Simulation summary

When Ca2IrAlO6 [C2/m] is calculated with HSE, the magnetization M is 0.20 μ_B/atom. When Na2HgMnCl6 [R3] is calculated with PBEsol+SOC, the maximum spin magnetic moment on a single atom is 4.355 μB and the largest orbital moment magnitude on any atom is 0.002 μB. We ran HSE on YHfN2 [R-3m] (remark: doubtful: it includes the strain energy of another functional's geometry) and found that its formation energy is -1.94 eV per atom. When Fe$_2$Co$_2$Cu$_5$Au$_3$ [Cm, monoclinic] ((001)-plane biaxial strain: -1.5%) is calculated with GGA-PBEsol, the magnetization M is 0.74 μ_B/atom.